Task: estimate the r²SCAN on HSE06 geometries result for a complex of a missing O atom and a missing O atom in ferroelectric orthorhombic hafnia (charge +1, spin 1/2, on the O site with 3 Hf at a mean 2.10 Å and the O site with 4 Hf at a mean 2.18 Å, about C1 symmetry, nucleus: Hf with 6 O at 2.04 to 2.22 Å, 6.5 Å from the atom with the most spin) (remark: the electron may be partly the host's own).
Answer: net spin on the atom (in its Voronoi cell) 0.103 electrons